Calculations on Ba₂CdBiAs [Cmc2₁] with r²SCAN+SOC yield an enthalpy of mixing ΔH_mix from the Cmc21 end members Ba₂CdBi₂ and Ba₂CdAs₂ of 1.700 meV/atom.